According to MACE-MPA-0 (machine-learned potential), orthorhombic Ti3NiPd2Ge3 [No. 38] has an enthalpy of formation of -0.7 eV atom⁻¹.

According to r²SCAN, rhombohedral TiSn3Se8 [No. 166] has an enthalpy of formation of -0.6 eV atom⁻¹.